- Au2HgSiS2Se2 in C2: DFT (r2SCAN) frequency of the lowest Γ-point optical mode (negative values denote imaginary frequencies) 37.03 cm⁻¹, ε$_∞$ (isotropic average) 7.034, zero-frequency electronic refractive index (directional average) 2.652
- Mg$_2$LaNbO$_6$ in R3, no. 146: DFT (PBEsol) mean atomic volume 11.9 Å3/atom
- Pb$_3$HgTe$_4$ in Cmmm, no. 65: PET-MAD-S 1.6 (machine-learned potential) incompressibility 40 GPa
- CaBi$_2$HfO$_6$ in R3, no. 146, ε$_{biax}$ = -3.6% in the (0001) plane, all other strains zero: G0W0+BSE lowest direct exciton binding energy 0.368 eV, lowest bright exciton energy 4.068 eV, refractive index n at 589 nm with electron-hole interaction 2.508
- InAl2NP2 in I-4m2, -1.5% uniaxial strain along [001]: WC elastic strain energy 0.777 meV/atom, axial stress under uniaxial loading (tensile positive) -0.870 GPa
- Pb$_2$CaMoO$_6$ in C2/m, no. 12: DFT (PBEsol) formation energy -1.94 eV per atom
- CsRb$_3$K$_2$As$_2$ in P3m1, no. 156, at p = 3 GPa: HISS theoretical smallest valence-to-conduction band gap at the same k-point 1.246 eV
- PtRuCuAl in P4$_2$/mmc, no. 131, with the lattice vectors of PtAgCuAl: optB88-vdW theoretical band gap E$_g$ 0.00 eV